Calculated properties

rev-vdW-DF2 run on antiparallel bilayer of GaSe-type AlS on H-MoTe2 midway between AbA BaaB and AbA CbbC stacking, site order bottom to top, uppercase = anion, coherently strained layers (remark: not checked against measurements; sensitive to the choice of valence shells) finished: energy relative to AbA BaaB stacking = 19.55 meV per unit cell, vertical separation between the closest atomic planes of neighboring layers = 3.474 Å